Computed values

| compound | space group | case | functional | result |
|---|---|---|---|---|
| rhombohedral B1 Se3 Y4 | R-3m, no. 166 | - | r2SCAN meta-GGA | bulk elastic modulus 77 GPa |
| tetragonal ordered Hf0.75Ti0.25O2(001) | I-42m, no. 121 | - | r2SCAN+rVV10 | specific surface energy 1.59 J/m2 |
| hexagonal K1 Sb1 Sn1 | P6_3mc, no. 186 | temperature: 600, bands: hse06, doping: 19 | Boltzmann transport at a constant relaxation time (r2SCAN's bands fitted to HSE06's, with spin-orbit coupling) | thermopower at n = 10¹⁹ cm⁻³ and T = 600 K within the constant scattering time approximation -374 uV/K; conductivity effective mass m*_c for 10¹⁹ cm⁻³ n-type doping at 600 K 0.25 m₀; Fermi surface complexity factor at an electron concentration of 10¹⁹ cm⁻³ and 600 K 7.0; maximum n-type power factor at 600 K (τ = 10 fs) 44.0 μW/(cm K²); best-axis power factor S²σ at optimal electron doping at 600 K for a relaxation time of 10 fs 53.2 μW/(cm K²); thermoelectric power factor (PF) anisotropy ratio, best/worst axis, with electron doping optimized for the best axis (T = 600 K) 2.1 |
| cubic Fe16 Si7 Ta6 | Fm-3m, no. 225 | gap: HSE06, wavelength: 365, period: 100, width: 30, height: 150 | Meep, on PBEsol | polarization extinction ratio (PER) of the wire grid at 365 nm 32.0 dB; WGP transmittance at 365 nm 68 % |